Calculated properties

Li3TaO4 (lithium orthotantalate) [Pmn2_1, orthorhombic]; r2SCAN (remark: without LO-TO splitting); ω_max(Γ): 848 cm⁻¹
Bi3(TeO6)(BO3) [P63]; r2SCAN; average on-site harmonic force constant for bismuth: 181 N/m; average on-site harmonic force constant for boron: 613 N/m; average on-site harmonic force constant for tellurium: 696 N/m; average on-site harmonic force constant for oxygen: 226 N/m
orthorhombic iron disilicide, absolute temperature 300 K; r2SCAN; lattice thermal conductivity (kL): 27 W/(m·K); lattice thermal conductivity κl in the absence of isotopic disorder: 28 W/(m·K); lattice contribution to the thermal conductivity with 100 nm grains: 16 W/(m·K); lattice contribution to the thermal diffusivity: 9.9 mm²/s; volumetric heat capacity at constant volume: 2.72 MJ/(m³ K); anharmonic linewidth/frequency (heat-capacity-weighted, %): 0.32; vs experimental value: thermal conductivity = 4 W/(m K) (300 K)
ordered Hg0.5Zn0.5S [P-4m2, tetragonal]; r2SCAN with spin–orbit coupling (remark: The undoped crystal's own electrons and holes change the coefficient by 10 μV/K or more up to 10¹⁸ per cm³ at 900 K, and the second set's often at heavier doping and lower temperature too. Those values hang on the gap, and on giving electrons and holes the same relaxation time. r2SCAN usually makes a gap too narrow. HSE06 gives these bands a gap of 1.54 eV); ni at 600 K: 3e+15 per cm³; ni at 900 K: 1.1e+17 per cm³
La2WO6 [P2_12_12_1, orthorhombic], absolute temperature 600 K; r2SCAN; cubic force at classical thermal amplitudes (% of harmonic): 21; four-phonon share of heat-carrying phonon scattering in per cent: 11; percent of lattice heat conduction due to interband phonon tunneling: 39
Ag2HgSnSe3S [Cm, monoclinic]; r2SCAN with spin–orbit coupling (remark: The undoped crystal's own electrons and holes change the coefficient by 10 μV/K or more up to 10¹⁸ per cm³ at 300 K, up to 10¹⁹ at 600 K and up to 10²⁰ at 900 K, and the second set's often at heavier doping and lower temperature too. Those values, of which some even have their sign reversed, hang on the gap, and on giving electrons and holes the same relaxation time. r2SCAN usually makes a gap too narrow. HSE06 gives these bands a gap of 0.57 eV); intrinsic σ/τ along the most conductive axis at 300 K: 0.13 ×10¹⁸ per Ω m s; intrinsic σ/τ along the most conductive axis at 600 K: 1.0 ×10¹⁸ per Ω m s; intrinsic σ/τ along the most conductive axis at 900 K: 2.5 ×10¹⁸ per Ω m s; second-largest eigenvalue of the σ/τ tensor at zero doping and 300 K: 0.12 ×10¹⁸ per Ω m s; second-largest eigenvalue of the σ/τ tensor at zero doping and 600 K: 0.93 ×10¹⁸ per Ω m s; second-largest eigenvalue of the σ/τ tensor at zero doping and 900 K: 2.3 ×10¹⁸ per Ω m s
BaUSi2O8 [Cmcm, orthorhombic]; r2SCAN (remark: has imaginary modes); most negative phonon frequency: -85 cm⁻¹; high-frequency edge of the phonon DOS: 1258 cm⁻¹; highest long-wavelength LO phonon frequency ωLO: 1258 cm⁻¹
AgNiGaF6 [P-31c, trigonal]; r2SCAN+U; nearest-neighbour Ga–F distance: 1.90 angstrom; nearest-neighbour Ni–F distance: 2.01 angstrom; nearest-neighbour Ag–F distance: 2.46 angstrom
AgRu2(P2O7)2 [P-1, triclinic], absolute temperature 600 K; r2SCAN; lattice thermal conductivity along the a axis within a single 100 nm grain: 1.5 W/(m·K); single-grain lattice thermal conductivity κl (b axis, 100 nm grain): 1.3 W/(m·K); c-axis lattice thermal conductivity of a single 100 nm grain: 1.1 W/(m·K)
CrGa4 [Im-3m, cubic]; r2SCAN; Raman scattering efficiency S of the strongest mode: 0 ×10⁻⁹ per cm per sr; sum of the scattering efficiencies of all Raman lines: 0 ×10⁻⁹ per cm per sr
CaNbVO6 [P-31c], electrons; HSE06 with spin–orbit coupling (remark: The electrons are so heavy that they may hop rather than move in bands, which the calculation assumes); thermopower at 600 K for a doping level of 1e+18 cm⁻³: -840 uV/K; thermopower at 600 K for a doping level of 1e+19 cm⁻³: -642 uV/K; thermopower at 600 K for a doping level of 1e+20 cm⁻³: -443 uV/K; thermopower at 600 K for a doping level of 1e+21 cm⁻³: -244 uV/K
Mg2Cd2Te3Se [C2, monoclinic]; r2SCAN; refractive index for light polarized at θ = 42° from z and φ = 180° from x: 2.417; index of refraction for b-polarized light: 2.418; refractive index for light polarized at θ = 48° from z and φ = 0° from x: 2.421